Q: What does r²SCAN give for Ba6Au3F in Cmc21?
A: The mean Bader atomic volume of barium is 36.7 Å3, the mean Bader atomic volume of gold is 53.3 Å3 and the mean Bader atomic volume of fluorine is 17.2 Å3.

Task: estimate the r²SCAN result for the Sc-Cu-Ag compound Sc6Cu2Ag in Immm.
Answer: mean Bader atomic volume of scandium 15.8 Å3, mean Bader atomic volume of copper 26.0 Å3 and mean Bader atomic volume of silver 37.6 Å3

Task: estimate the r²SCAN result for the Cu-Au-Al compound Cu8AuAl2 in C2/m.
Answer: mean Bader atomic volume of copper 13.0 Å3, mean Bader atomic volume of gold 18.2 Å3 and mean Bader atomic volume of aluminum 7.8 Å3

Q: What does r²SCAN give for BaIrGe (barium iridium germanide) in P213?
A: The mean Bader atomic volume of barium is 27.0 Å3, the mean Bader atomic volume of iridium is 28.8 Å3 and the mean Bader atomic volume of germanium is 21.4 Å3.

Q: What does r²SCAN give for PrRuSi (praseodymium ruthenium silicide) in P4/nmm?
A: The mean Bader atomic volume of praseodymium is 24.4 Å3, the mean Bader atomic volume of ruthenium is 18.7 Å3 and the mean Bader atomic volume of silicon is 19.9 Å3.

Q: What does r²SCAN give for the Ba-Cu-Al compound BaCu2Al3 in Cmcm?
A: The mean Bader atomic volume of barium is 26.2 Å3, the mean Bader atomic volume of copper is 20.8 Å3 and the mean Bader atomic volume of aluminum is 15.5 Å3.

Q: What does r2SCAN+rVV10 give for C16H14N8S2 in P21/c?
A: The mean Bader atomic volume of carbon is 10.1 Å3, the mean Bader atomic volume of hydrogen is 6.5 Å3, the mean Bader atomic volume of nitrogen is 13.0 Å3 and the mean Bader atomic volume of sulfur is 25.1 Å3.

Q: What does r²SCAN give for the La-Pt-Sn compound La3PtSn3 in C2/m?
A: The mean Bader atomic volume of lanthanum is 25.2 Å3, the mean Bader atomic volume of platinum is 28.5 Å3 and the mean Bader atomic volume of tin is 32.6 Å3.

Task: estimate the r2SCAN+rVV10 result for IF3 in Pnma.
Answer: mean Bader atomic volume of iodine 23.0 Å3 and mean Bader atomic volume of fluorine 14.1 Å3

Q: What does r²SCAN give for the Pd-Au-In compound Pd15AuIn4 in P4/mmm?
A: The mean Bader atomic volume of palladium is 16.1 Å3, the mean Bader atomic volume of gold is 17.4 Å3 and the mean Bader atomic volume of indium is 14.5 Å3.

Q: What does r2SCAN+rVV10 give for AuRb4HCl2 in P2/m?
A: The mean Bader atomic volume of rubidium is 30.2 Å3, the mean Bader atomic volume of gold is 48.8 Å3, the mean Bader atomic volume of hydrogen is 27.5 Å3 and the mean Bader atomic volume of chlorine is 40.1 Å3.

Task: estimate the r²SCAN result for AlTi4PN2 in P-6m2.
Answer: mean Bader atomic volume of titanium 9.4 Å3, mean Bader atomic volume of aluminum 21.9 Å3, mean Bader atomic volume of phosphorus 18.2 Å3 and mean Bader atomic volume of nitrogen 11.7 Å3